{"compound": "cubic cobalt monoaluminide", "space_group": "Pm-3m", "system": "decohesion between adjacent (111) planes, interlayer spacing 0.81 Å at the cut, Al termination on one face and Co on the other", "method": "PBEsol on rescaled r²SCAN geometries", "remark": "not checked against measurements; alternating moments, which are left out, would lower it", "rigid W_sep (both faces together, unrelaxed) [J m-2]": 6.24, "rigid-block cohesive strength estimated at the separation of maximum traction in r2SCAN [GPa]": 36.4}